Calculated properties

Q: What does DFT-PBEsol give for orthorhombic TiSi2C3 in No. 25?
A: The bulk elastic modulus is 199 GPa.

Task: estimate the MACE-MPA-0 (machine-learned potential) result for rhombohedral LuOsH6 in No. 166.
Answer: single-crystal elastic constant C11 68.06 GPa, single-crystal elastic constant C12 161.3 GPa, single-crystal elastic constant C13 51.34 GPa, single-crystal elastic constant C33 136.9 GPa and single-crystal elastic constant C44 2.27 GPa

Q: What does rev-vdW-DF2 give for cubic WNb in No. 227?
A: The calculated band gap is 0.00 eV.

Q: What does DFT-HSE06 give for CuGa4AlTe8 in P-42m?
A: The density is 5.406 g/cm^3, the mean nearest-neighbour (NN) spacing is 2.617 Å, the lattice constant a is 5.946 Å, the unit-cell edge length c is 12.08 Å and the mean Ga-site bond distance (CN = 4) is 2.652 Å.

Task: estimate the DFT-HSE06 result for tetragonal zircon bismuth vanadium tetraoxide (+3% strain applied along the [001] axis).
Answer: calculated band gap 3.68 eV

Q: What does DFT-PBEsol give for tetragonal ordered BeSn0.5Si0.5P2 in No. 82 (under biaxial strain of +3% in the (001) plane, other dimensions fixed) (remark: without LO-TO splitting)?
A: The highest-frequency Γ mode without LO–TO splitting is 560 cm^-1.

Q: What does DFT-r2SCAN give for monoclinic ordered SrZn0.5Cd1.5AlSi in No. 5 (remark: without LO-TO splitting)?
A: The highest-frequency Γ mode without LO–TO splitting is 382 cm^-1.

Q: What does DFT-r2SCAN give for trigonal V2SiMoC4 in No. 156 (ε_biax = -1% in the (0001) plane)?
A: The strain along the (0001) plane normal is 0.929 %.

Task: estimate the DFT-PBEsol result for L12 FePt3 in Pm-3m (+1.5% uniaxial strain along [110]) (remark: not the ground state).
Answer: DOS near EF (about ±0.2 eV) 1.165 states/eV per atom, average Fermi velocity 3.063 10⁵ m/s, spin polarization near EF -41.82 %, maximum site-projected spin moment 3.276 μB, E_strain 2.576 meV per atom and uniaxial stress (+ tensile, − compressive) 3.708 GPa
When unstrained FePt3 (Cu3Au type, Pm-3m) is measured, the ordered moment is 3.3 μB (for Fe, atomically ordered, neutron diffraction).

Q: What does DFT-r2SCAN give for rhombohedral ordered In0.5Al0.5P0.5Sb0.5 in No. 160 (ε_biax = -2.4% in the (0001) plane) (remark: without LO-TO splitting)?
A: The highest-frequency Γ mode without LO–TO splitting is 363 cm^-1.

Q: What does rev-vdW-DF2 give for orthorhombic Ti2Ru in No. 63 (remark: doubtful: it includes the strain energy of another functional's geometry)?
A: The total energy with respect to the P4/mmm structure is -28.21 meV per atom.

Q: What does DFT (LDA) give for trigonal CdZn5S5Se in No. 156?
A: The calculated band gap is 1.40 eV.

Task: estimate the DFT-HSE06 result for orthorhombic NbVRh2Pt2Zn2 in No. 21.
Answer: DOS near EF (about ±0.2 eV) 0.281 states/eV per atom, spin polarization near EF -12.91 % and maximum site-projected spin moment 1.600 μB

Task: estimate the PET-MAD-S 1.6 (machine-learned potential) result for triclinic KNaCdSiS2Se2 in No. 1.
Answer: ΔHf -1.02 eV per atom

Q: What does DFT-PBEsol give for tetragonal YTeBr in No. 129 (remark: doubtful)?
A: The hole effective mass mh* harmonically averaged over directions is 0.353 m_0.

Task: estimate the TPSS result for trigonal AuGeSb in No. 156.
Answer: calculated band gap 0.00 eV

Q: What does CAM-B3LYP+SOC give for tetragonal Ga2NP in No. 115?
A: The mean atomic volume is 15.4 Å³/atom.

Task: estimate the DFT-HSE06 result for rhombohedral ZnHfO3 in No. 161 (uniaxial strain ∥ [1-100]: +1.5%, transverse dimensions constant).
Answer: calculated band gap 5.25 eV

Task: estimate the BLYP result for cubic TaIrSi in No. 216 (ε_biax = -0.75% in the (001) plane).
Answer: E_strain 1.573 meV per atom and mean biaxial stress (tension positive) -1.872 GPa

Task: estimate the DFT-r2SCAN result for orthorhombic ordered Ba0.75Ca0.25Te in No. 65.
Answer: mean atomic volume 41.2 Å³/atom

Task: estimate the DFT-PBEsol result for rhombohedral ordered In0.4Ga0.4Al0.2Sb in No. 160.
Answer: wavenumber of the lowest-lying optical phonon at the Brillouin zone centre (negative if imaginary) 26.45 cm^-1

Q: What does DFT-r2SCAN give for ZnBiO2I in I4mm?
A: The wavenumber of the lowest-lying optical phonon at the Brillouin zone centre (negative if imaginary) is 43.31 cm^-1.

Q: What does HISS+SOC give for cubic HfCu4Zn in No. 216?
A: The Voigt-Reuss-Hill Poisson ratio ν_VRH is 0.276, the longitudinal sound velocity vl (polycrystalline) is 4.812 km s⁻¹, the polycrystalline shear wave velocity is 2.678 km s⁻¹ and the elastic-constant Debye temperature TD is 371.4 K.

Task: estimate the SCAN result for rhombohedral HfTiNiW3 in No. 160 (remark: doubtful: it includes the strain energy of another functional's geometry).
Answer: ΔHf -0.05 eV per atom